First-principles data

With PBEsol on r²SCAN geometries, we obtain for a substitutional Sc impurity at the Nb site (ScNb) in NbN (space group P-6m2) (remark: not checked against measurements) a defect formation energy of dissolved Sc, chemical potentials fixed by bulk Sc and bulk Nb of -0.19 eV.
With r²SCAN+rVV10 on r²SCAN geometries, we obtain for an extra Ga atom in hydrogenated amorphous silicon carbonitride (SiCN:H) with 21% H (charge 0, mean over cells' lowest sites) (remark: not checked against measurements; the glass is a bond-switching model; the guest binds to a flaw of the glass in some cells; the glass settled further in some cells) an E_sol vs. bulk Ga of 0.78 eV and a solution energy relative to a free Ga atom of -2.25 eV.
With optB86b-vdW on r²SCAN geometries, we obtain for a substitutional Sn impurity at the Al site (SnAl) in AlSc (space group Pm-3m) (rich limits from the elemental reference phases or the onset of spontaneous vacancy formation, neglecting secondary compound phases) (remark: not checked against measurements) a heat of solution of bulk tin at the Sc-rich limit of -0.85 eV and a heat of solution of bulk tin at the Al-rich limit of 0.10 eV.
Calculations on an extra Sn atom in amorphous Ru46W28N26 (relaxed from the largest voids, mean over sites) with PBEsol on r²SCAN geometries (remark: not checked against measurements; a learned potential made the glass) yield an E_sol vs. bulk Sn of 0.36 eV.
Calculations on interstitial Pt (Pt(i)) in W2C (space group P-31m) with optB86b-vdW on r²SCAN geometries (remark: not checked against measurements) yield an E_sol(Pt) vs. bulk Pt of 4.32 eV.
Calculations on an Mn atom dissolved interstitially in amorphous HfSiO4 (+2 charge state, Fermi level at the middle of the gap, averaged over supercells using the most stable site in each) with PBEsol on r²SCAN geometries (remark: not checked against measurements; a learned potential made the glass) yield an E_sol vs. bulk Mn of 0.33 eV and a solution energy relative to a free Mn atom of -4.22 eV.
With rev-vdW-DF2 on r²SCAN+rVV10 geometries, we obtain for one He atom in amorphous SnO2 (at one cell's lowest site, centred 1.52 Å from the nearest atom of the undisturbed glass, closest contact He to O 2.33 Å) (remark: not checked against measurements; a learned potential made the glass; bonds of the glass change) an energy of solution from the gas phase (negative if energetically favourable) of 0.58 eV.
Calculations on a substitutional Rh impurity at the Ru site (RhRu) in TiRu (space group Pm-3m) (rich limits from the elemental reference phases or the onset of spontaneous vacancy formation, neglecting secondary compound phases) with RPBE on r²SCAN geometries (remark: not checked against measurements) yield a heat of solution of bulk rhodium at the Ru-rich limit of -0.06 eV and a heat of solution of bulk rhodium at the Ti-rich limit of -1.54 eV.
Calculations on interstitial S in IrO2 (space group P42/mnm) (most stable site, S takes a site of O and pushes that atom out, S next to 1 O, host O displaced off the lattice sites, S taken from H2S with release of H2) with PBEsol on rescaled r²SCAN geometries (remark: not checked against measurements) yield an E_sol (no ZPE) of 4.27 eV and a zero-point-corrected dissolution energy (zero-point term from r²SCAN) of 4.24 eV.
With RPBE on r²SCAN geometries, we obtain for interstitial Mo (Mo(i)) in TiSi2 (space group Cmcm) (remark: not checked against measurements) an E_sol(Mo) vs. bulk Mo of 3.33 eV.
With optB86b-vdW on r²SCAN geometries, we obtain for a substitutional Ag impurity at the B site (AgB) in NbB2 (space group P6/mmm) (remark: not checked against measurements) a defect formation energy of dissolved Ag, chemical potentials fixed by bulk Ag and bulk B of 4.73 eV.
Calculations on Re on Si's site in TaSi2 (space group P6222) with optB86b-vdW on r²SCAN geometries (remark: not checked against measurements) yield a defect formation energy of dissolved Re, chemical potentials fixed by bulk Re and bulk Si of 2.24 eV.